Q: What does the free ion's multiplets give for NaSm2Rh2 in Immm?
A: The effective paramagnetic moment μ_eff of the isolated f-electron ion at 300 K is 1.6 Bohr magnetons.

Task: estimate the the free ion's multiplets result for Sm₂Co₂Ga in Immm.
Answer: effective paramagnetic moment μ_eff of the isolated f-electron ion at 300 K 1.6 Bohr magnetons

Q: What does the free ion's multiplets give for LiSm₂Rh₂ in Immm?
A: The effective paramagnetic moment μ_eff of the isolated f-electron ion at 300 K is 1.6 Bohr magnetons.

Task: estimate the the free ion's multiplets result for Sm in Fm-3m.
Answer: effective paramagnetic moment μ_eff of the isolated f-electron ion at 300 K 1.6 Bohr magnetons